Calculated properties

Calculations on the indium aluminum phosphide In2AlP3 (space group #164) with r2SCAN yield an average DOS within approximately ±0.2 eV of the Fermi level of 0.442 states/eV per atom, a ħω_p (directional average) of 5.132 eV, a bare in-plane plasma frequency ωp,ab of 5.018 eV, a Drude plasma energy ħω_p along the c axis of 5.353 eV, a direction-averaged ρλ of 13.12 10⁻¹⁶ Ω m² and a basal-plane ρλ of 13.55 10⁻¹⁶ Ω m².
With MACE-MPA-0 (machine-learned potential), we obtain for Sr2WCO6 (space group #2) a cell volume per atom of 12 Å³ per atom.
Calculations on Au2AlBSe4 (space group #82) with r2SCAN+D4 yield an enthalpy of formation of -0.3 eV atom⁻¹.
With PBEsol, we obtain for MgLi2SiSe4 (space group #121) an electron band mass of 0.23 mₑ.
With SOGGA11, we obtain for GaIn4P2As3 (space group Imm2) (remark: without LO-TO splitting) a highest-frequency Γ mode without LO–TO splitting of 313 1/cm.
With LAK, we obtain for Ta2Co intermetallic (space group #140) a calculated band gap of 0.0 eV. Experiment gives Ta2Co (I4/mcm) a band gap of 0 eV (C16, a metal, no gap).
Calculations on the rubidium sodium zinc fluoride Rb2NaZnF6 (space group #225) (in the unit cell of K2NaZnF6) with HSE06 yield a calculated band gap of 0.0 eV.
With PBEsol, we obtain for Mg2GeSiN4 (space group #82) a minimum optical phonon frequency ω_min at the Γ point (imaginary modes negative) of 264.5 1/cm, an average electronic part of the relative permittivity of 4.802, a directionally averaged long-wavelength refractive index of 2.191 and a birefringence (ne − no) of 0.081.
Calculations on the calcium bismuth tin oxide CaBi2SnO6 (space group #146) (uniaxial strain ∥ [11-20]: +1%, transverse dimensions constant) with HSE12 yield a calculated lowest direct bandgap of 4.824 eV, a strain energy of 0.648 meV/atom and a stress along the uniaxial loading direction (positive for tension) of 1.334 GPa.
Calculations on Hf4PtPd intermetallic (space group #123) (+2.4% uniaxial deformation along [001]) with PET-OMAD-S (machine-learned potential) (remark: without LO-TO splitting) yield a highest-frequency Γ mode without LO–TO splitting of 168 1/cm.
Calculations on Au2ZnSiS2Se2 (space group C2) with HSE06 (remark: without LO-TO splitting) yield a highest-frequency Γ mode without LO–TO splitting of 468 1/cm.
Calculations on BaSrTe2O6 (space group #148) with HSE06 yield an enthalpy of formation of -1.9 eV atom⁻¹.